ωB97M-V/C-PCM//B3LYP-D4 run on Si–Si bond cleavage by water in the Si cluster model Si(SiH3)F2-SiH3 in the aqueous phase, 2 additional explicit water molecules, pure water, associative mechanism (remark: this method missed its lab check) finished: largest free energy barrier at 25 °C measured from the reactants or any preceding minimum = 104.5 kJ mol⁻¹, log10 of the per-bond transition state theory rate in s⁻¹ at 25 °C in pure H2O = -5.5
ωB97M-V/C-PCM//B3LYP-D4 run on splitting of the Si–O linkage of Si(OSiH3)2(NH2)-OSiH3 (a molecular model of silicon oxynitride) by a molecule of H3PO4 in aqueous media, 3 additional explicit H₂O, etchant at 1 mol L⁻¹, alternative pathway (associative) rather than the lowest found (remark: this method missed its lab check; rough, as a constrained structure stands in for a saddle) finished: largest free energy barrier at 25 °C measured from the reactants or any preceding minimum = 56.4 kJ mol⁻¹
ωB97M-V/C-PCM//B3LYP-D4 run on breaking of the Si-N bond in a cluster model of SiCN, Si(NH2)3-N(CH3)SiH3, by HF with H3O⁺ participation in the aqueous phase, 1 M pre-complexed etchant, +3 explicit H2O, associative route, alternative to the lowest route found (remark: this method missed its lab check; rough, as a constrained structure stands in for a saddle; ωB97M-V's Si-N barriers are far below those from measured etch rates) finished: largest free energy barrier at 25 °C measured from the reactants or any preceding minimum = 60.1 kJ mol⁻¹
PBE0-D3(BJ)/SMD//B3LYP-D4 run on Si-Br cleavage reaction between the OH⁻ anion and halogen-etched silicon in aqueous media (cluster model: Si(SiH3)3-Br), cluster-continuum, 1 added explicit waters, etchant at 1 M, direct pathway without adduct intermediate (remark: this method missed its lab check; rough, as its top isn't a saddle; with so few waters the barrier may be far off) finished: largest free energy barrier at 25 °C measured from the reactants or any preceding minimum = 33.8 kJ mol⁻¹, log₁₀(k_TST/s⁻¹) per bond (25 °C, [etchant] = 1 M) = 6.9
LC-ωPBE-D3(BJ)/SMD//B3LYP-D4 run on Ge-Si bond breaking by acid hydrolysis (H3O⁺, aqueous) in the GeH(OH)2-SiH3 cluster model of SiGe, 3 additional explicit water molecules, 1 M etchant, dissociative pathway (remark: this method missed its lab check; probably too high, as the hydronium must stay beside the bond; ωB97M-V's barriers for Ge and SiGe are far above those from measured etch rates) finished: largest free energy barrier at 25 °C measured from the reactants or any preceding minimum = 216.7 kJ mol⁻¹, log₁₀(k_TST/s⁻¹) per bond (25 °C, [etchant] = 1 M) = -25.2
ωB97M-V/C-PCM//B3LYP-D4 run on aqueous Si-Si bond oxidation reaction SiH(OH)2-SiH3 + H2O2 (cluster model of silicon), 3 further explicit waters, etchant at 1 mol/L, a second alternative to the lowest path found, multistep oxidation (remark: this method missed its lab check) finished: largest free energy barrier at 25 °C measured from the reactants or any preceding minimum = 101.7 kJ mol⁻¹
ωB97M-V/C-PCM//B3LYP-D4 run on the aqueous cleavage of the Ta-O bond of TaO(OH)2-OTaO(OH)2 (a cluster model of Ta2O5) by HF2⁻, 2 further explicit waters, etchant at 1 mol/L, a path on which the metal first binds the new group (remark: this method missed its lab check; the metal has fewer neighbors than in many solids, so may react far more easily than its film; the metal may hold too few waters; ωB97M-V's barriers on metals are below measured ones; forms with a further bridge, which can be much lower, were left out) finished: largest free energy barrier at 25 °C measured from the reactants or any preceding minimum = 89.4 kJ mol⁻¹, log₁₀(k_TST/s⁻¹) per bond (25 °C, [etchant] = 1 M) = -2.9
ωB97M-V/C-PCM//B3LYP-D4 run on two-HF aqueous cleavage of the Si-N bond in the SiO_xN_y model cluster Si(OSiH3)(NH2)2-NHSiH3, 1 M pre-complexed etchant, +3 explicit H2O, associative route, alternative to the lowest route found (remark: this method missed its lab check; ωB97M-V's Si-N barriers are far below those from measured etch rates) finished: largest free energy barrier at 25 °C measured from the reactants or any preceding minimum = 51.7 kJ mol⁻¹
ωB97M-V/SMD//B3LYP-D4 run on Si–H bond scission by OH⁻(aq) in the SiGe model cluster SiH(GeH3)F–H, 3 additional explicit H₂O, etchant at 1 mol L⁻¹, associative reaction path (remark: this method missed its lab check; rough, as its top isn't a saddle) finished: largest free energy barrier at 25 °C measured from the reactants or any preceding minimum = 44.6 kJ mol⁻¹, log₁₀(k_TST/s⁻¹) per bond (25 °C, [etchant] = 1 M) = 5.0
DLPNO-CCSD(T)/CBS//B3LYP-D4 plus ωB97M-V/SMD solvation run on splitting of the silicon–nitrogen bond of SiF2-NH in the SiF2NH(SiH2NH) ring, a molecular model of silicon nitride, on reaction with OH⁻ in water, 3 additional explicit H₂O, etchant at 1 mol L⁻¹, associative reaction path (remark: this method missed its lab check; ωB97M-V's Si-N barriers are far below those from measured etch rates) finished: largest free energy barrier at 25 °C measured from the reactants or any preceding minimum = 39.3 kJ mol⁻¹, log₁₀(k_TST/s⁻¹) per bond (25 °C, [etchant] = 1 M) = 5.9
PBE0-D3(BJ)/SMD//B3LYP-D4 run on neutral hydrolysis in water of the Si–C linkage in SiF3–CH2OH (cluster model of a low-k film as made or after plasma exposure), 3 additional explicit water molecules, pure water, associative mechanism (remark: this method missed its lab check) finished: largest free energy barrier at 25 °C measured from the reactants or any preceding minimum = 125.9 kJ mol⁻¹, log10 of the per-bond transition state theory rate in s⁻¹ at 25 °C in pure H2O = -9.3
ωB97M-V/C-PCM//B3LYP-D4 run on aqueous TaO(OH)2-OTaO(OH)2 + OH⁻ reaction (Ta–O cleavage, Ta2O5 cluster model), 6 extra explicit H2O, [etchant] = 1 M, hydrolysis pathway (remark: this method missed its lab check; the metal has fewer neighbors than in many solids, so may react far more easily than its film; the metal may hold too few waters; ωB97M-V's barriers on metals are below measured ones; forms with a further bridge, which can be much lower, were left out) finished: largest free energy barrier at 25 °C measured from the reactants or any preceding minimum = 69.6 kJ mol⁻¹, log₁₀(k_TST/s⁻¹) per bond (25 °C, [etchant] = 1 M) = 0.6
r²SCAN-D4/SMD//B3LYP-D4 run on cleavage of the Ga–O bond of [Ga(OH)3-OSi(OH)3]⁻ (a cluster model for gallium silicate) by OH⁻ in water, 3 extra explicit H2O, [etchant] = 1 M, hydrolysis pathway (remark: this method missed its lab check; continuum solvation is poor at so high a charge; the metal has fewer neighbors than in many solids, so may react far more easily than its film; the metal may hold too few waters; ωB97M-V's barriers on metals are below measured ones; forms with a further bridge, which can be much lower, were left out) finished: largest free energy barrier at 25 °C measured from the reactants or any preceding minimum = 31.5 kJ mol⁻¹, log₁₀(k_TST/s⁻¹) per bond (25 °C, [etchant] = 1 M) = 7.3
ωB97M-V/SMD//B3LYP-D4 run on reaction in water in which HO2⁻ retains its O–O bond while cleaving the Si–O bond of a SiF3-OSi(OH)3 cluster used to model SiO2, 3 additional explicit H₂O, etchant at 1 mol L⁻¹, alternative pathway (associative) rather than the lowest found (remark: this method missed its lab check; the vibrations don't confirm a saddle) finished: largest free energy barrier at 25 °C measured from the reactants or any preceding minimum = 45.5 kJ mol⁻¹
LC-ωPBE-D3(BJ)/SMD//B3LYP-D4 run on aqueous cleavage of the Zn-O bond of Zn(OH)(H2O)2-OZn(OH)(H2O)2 (a cluster model of an oxide of In, Ga, Zn or Sn, such as IGZO or ITO) by HF2⁻ with NH4⁺, 3 extra explicit H2O, [etchant] = 1 M (pre-associated), not the lowest path found, metal first coordinates the incoming group (remark: this method missed its lab check; the metal has fewer neighbors than in many solids, so may react far more easily than its film; the metal may hold too few waters; ωB97M-V's barriers on metals are below measured ones; forms with a further bridge, which can be much lower, were left out) finished: largest free energy barrier at 25 °C measured from the reactants or any preceding minimum = 72.0 kJ mol⁻¹
ωB97M-V/C-PCM//B3LYP-D4 run on oxidation of the Al–As bond in the AlAs cluster model AlCl2(H2O)-AsH2 by Br2 in aqueous solution, microsolvated by 3 additional H2O, c(etchant) = 1 mol/L, oxidation in multiple steps (remark: this method missed its lab check; rough, as its top isn't a saddle; the metal has fewer neighbors than in many solids, so may react far more easily than its film; the metal may hold too few waters; ωB97M-V's barriers on metals are below measured ones) finished: largest free energy barrier at 25 °C measured from the reactants or any preceding minimum = 12.0 kJ mol⁻¹, log₁₀(k_TST/s⁻¹) per bond (25 °C, [etchant] = 1 M) = 10.7